First-principles data

* praseodymium oxysulfide (Pr<sub>2</sub>O<sub>2</sub>S) (space group P-3m1, trigonal), +1.5% biaxial strain in (11-20), no Poisson relaxation: DFT (PBEsol) net magnetization 0.80 μB per atom
* Al<sub>2</sub>Cu<sub>2</sub>Pd<sub>2</sub>TiZr (space group P-4m2, tetragonal): DFT (PBEsol) average DOS within approximately ±0.2 eV of the Fermi level 0.462 states/eV per atom